First-principles data

When a (100) film of Al2O3 (about 12 Å thick, with In for the outermost Al) is calculated with DFT-PBEsol, the mean distance to the closest neighbouring atom is 1.804 Å, the separation of the outermost nuclei along the surface normal is 10.20 Å and the first-neighbor distance from a substitutional site to the film's host atoms is 2.065 Å. When the (010) surface of Zn4CdS4Te (R3m) (4.0 Å slab) is calculated with DFT-PBE, the mean distance to the closest neighbouring atom is 2.326 Å, the film thickness (nucleus to nucleus) is 2.939 Å and the smallest interatomic separation is 2.265 Å. When the (11-20) surface of NiMgO2 (R-3m) (7.5 Å slab) is calculated with DFT-PBE, the mean distance to the closest neighbouring atom is 2.032 Å, the film thickness (nucleus to nucleus) is 5.827 Å and the smallest interatomic separation is 1.978 Å. We ran DFT-PBEsol on the (10-10) surface of HfN (P63/mmc) (8.1 Å film) and found that its mean distance to the closest neighbouring atom is 2.195 Å, its film thickness (nucleus to nucleus) is 6.774 Å and its smallest interatomic separation is 2.161 Å. When the (110) surface of CoTe2 (Pa-3) (4.4 Å slab) is calculated with DFT-PBE, the mean distance to the closest neighbouring atom is 2.466 Å, the film thickness (nucleus to nucleus) is 3.722 Å and the smallest interatomic separation is 2.445 Å. We ran DFT-PBEsol on the (11-20) surface of δ-WN (P-6m2) (5.7 Å film) and found that its mean distance to the closest neighbouring atom is 2.093 Å, its film thickness (nucleus to nucleus) is 4.109 Å and its smallest interatomic separation is 2.073 Å. We ran DFT-PBE on a (001)-cut slab of Co (thickness ≈ 12 Å, Fe substituted for the outermost Co) and found that its mean distance to the closest neighbouring atom is 2.481 Å, its separation of the outermost nuclei along the surface normal is 10.70 Å and its first-neighbor distance from a substitutional site to the film's host atoms is 2.538 Å. We ran DFT-PBEsol on the (110) surface of orthorhombic tridymite (SiO2) (C222_1) (4.4 Å slab) and found that its mean distance to the closest neighbouring atom is 1.628 Å, its film thickness (nucleus to nucleus) is 2.259 Å and its smallest interatomic separation is 1.609 Å. We ran DFT-PBE on a (110) film of Cs2PtBr6 (about 8 Å thick (on the ordered crystal's own axes), with I for the outermost Br) and found that its mean distance to the closest neighbouring atom is 2.824 Å, its separation of the outermost nuclei along the surface normal is 7.752 Å and its first-neighbor distance from a substitutional site to the film's host atoms is 2.663 Å. When the (10-10) surface of NiAs-type TiS (8.3 Å slab) is calculated with DFT (LDA), the mean distance to the closest neighbouring atom is 2.361 Å, the film thickness (nucleus to nucleus) is 7.368 Å and the smallest interatomic separation is 2.306 Å. When the (110) surface of rock-salt CdSe (8.0 Å slab) is calculated with DFT-PBEsol, the mean distance to the closest neighbouring atom is 2.660 Å, the film thickness (nucleus to nucleus) is 6.233 Å and the smallest interatomic separation is 2.653 Å. When a (11-20)-cut slab of BiSb (thickness ≈ 9 Å, Pb substituted for the outermost Sb) is calculated with DFT-PBE, the mean distance to the closest neighbouring atom is 3.052 Å, the separation of the outermost nuclei along the surface normal is 6.661 Å and the first-neighbor distance from a substitutional site to the film's host atoms is 3.117 Å. We ran DFT-PBEsol on the (001) surface of Mn (Fm-3m) (13.8 Å film) (remark: doubtful) and found that its mean distance to the closest neighbouring atom is 2.409 Å, its film thickness (nucleus to nucleus) is 11.93 Å and its smallest interatomic separation is 2.376 Å. We ran DFT-PBE on the (001) surface of AgAs2 (Pnnm) (9.1 Å slab) and found that its mean distance to the closest neighbouring atom is 2.535 Å, its film thickness (nucleus to nucleus) is 7.170 Å and its smallest interatomic separation is 2.485 Å. We ran DFT-PBEsol on the (001) surface of NaPF6 (Fm-3m) (3.9 Å slab) and found that its mean distance to the closest neighbouring atom is 1.706 Å, its film thickness (nucleus to nucleus) is 3.203 Å and its smallest interatomic separation is 1.601 Å. When the (010) surface of monoclinic SnCu2S3 (17.5 Å slab) is calculated with DFT (r2SCAN), the mean distance to the closest neighbouring atom is 2.297 Å, the film thickness (nucleus to nucleus) is 15.71 Å and the smallest interatomic separation is 2.207 Å. We ran DFT-PBE on the (001) surface of InTe-II (6.3 Å slab) and found that its mean distance to the closest neighbouring atom is 3.041 Å, its film thickness (nucleus to nucleus) is 3.478 Å and its smallest interatomic separation is 3.041 Å. When the (11-20) surface of GaAlNAs (P3m1) (7.1 Å film) is calculated with DFT-PBEsol, the mean distance to the closest neighbouring atom is 2.002 Å, the film thickness (nucleus to nucleus) is 6.644 Å and the smallest interatomic separation is 1.811 Å. When the (110) surface of ZrSi2 (Cmcm) (14.3 Å film) is calculated with DFT-PBEsol, the mean distance to the closest neighbouring atom is 2.531 Å, the film thickness (nucleus to nucleus) is 13.12 Å and the smallest interatomic separation is 2.384 Å. When a free-standing 2D crystal of HfTeSe is calculated with DFT-PBE, the mean distance to the closest neighbouring atom is 2.757 Å, the separation of the outermost nuclei along the surface normal is 3.693 Å, the cell parameter a is 3.851 Å, the cell parameter along the b axis is 6.700 Å, the mean interatomic distance between selenium and its 3 nearest neighbouring atoms is 2.693 Å and the mean interatomic distance between tellurium and its 3 nearest neighbouring atoms is 2.894 Å. We ran DFT-PBEsol on the (100) surface of MgCd4SSe4 (Imm2) (6.4 Å film) and found that its mean distance to the closest neighbouring atom is 2.543 Å, its film thickness (nucleus to nucleus) is 4.679 Å and its smallest interatomic separation is 2.418 Å. We ran DFT-PBEsol on the (100) surface of YVAl6 (I4mm) (4.0 Å film) and found that its mean distance to the closest neighbouring atom is 2.685 Å, its film thickness (nucleus to nucleus) is 3.371 Å and its smallest interatomic separation is 2.573 Å. When the (001) surface of NiRuMo (C2/m) (18.0 Å slab) is calculated with DFT (r2SCAN), the mean distance to the closest neighbouring atom is 2.534 Å, the film thickness (nucleus to nucleus) is 16.19 Å and the smallest interatomic separation is 2.451 Å. We ran DFT-PBEsol on the (010) surface of Ga4PAsSb2 (Cm) (6.2 Å slab) and found that its mean distance to the closest neighbouring atom is 2.449 Å, its film thickness (nucleus to nucleus) is 4.819 Å and its smallest interatomic separation is 2.321 Å. We ran DFT-PBE on the (010) surface of GeSi2N4 (P2_1/m) (4.5 Å slab) and found that its mean distance to the closest neighbouring atom is 1.707 Å, its film thickness (nucleus to nucleus) is 3.667 Å and its smallest interatomic separation is 1.619 Å. We ran DFT (r2SCAN) on the (010) surface of NiCoSi2 (Pmn2_1) (10.3 Å slab) and found that its mean distance to the closest neighbouring atom is 2.254 Å, its film thickness (nucleus to nucleus) is 9.319 Å and its smallest interatomic separation is 2.244 Å. We ran DFT-PBE on the (111) surface of body-centered cubic Tl (9.2 Å slab) and found that its mean distance to the closest neighbouring atom is 3.309 Å, its film thickness (nucleus to nucleus) is 6.610 Å and its smallest interatomic separation is 3.245 Å. We ran DFT (r2SCAN) on the (100) surface of ordered Cs0.5Rb0.5O (Imm2) (4.2 Å slab) and found that its mean distance to the closest neighbouring atom is 2.099 Å, its film thickness (nucleus to nucleus) is 2.731 Å and its smallest interatomic separation is 1.507 Å. When the (100) surface of CuAgO (P4_322) (13.2 Å slab) is calculated with DFT-PBEsol, the mean distance to the closest neighbouring atom is 1.900 Å, the film thickness (nucleus to nucleus) is 12.38 Å and the smallest interatomic separation is 1.736 Å. We ran DFT-PBEsol on a (001)-cut slab of Al2Cu3 (~8 Å thick ({210} of the parent cubic lattice), outermost Al replaced by Zn) and found that its mean distance to the closest neighbouring atom is 2.453 Å, its separation of the outermost nuclei along the surface normal is 7.065 Å and its first-neighbor distance from a substitutional site to the film's host atoms is 2.472 Å. When a free-standing 2D crystal of Ge2NBr (Pmn2_1) (thickness 1 layer) is calculated with rVV10, the mean distance to the closest neighbouring atom is 2.200 Å, the separation of the outermost nuclei along the surface normal is 8.120 Å, the cell parameter a is 3.508 Å and the cell parameter along the b axis is 4.294 Å. We ran DFT-PBEsol on the (100) surface of Cu2Sb-type AlMnGe (7.7 Å slab) and found that its mean distance to the closest neighbouring atom is 2.477 Å, its film thickness (nucleus to nucleus) is 6.084 Å and its smallest interatomic separation is 2.438 Å.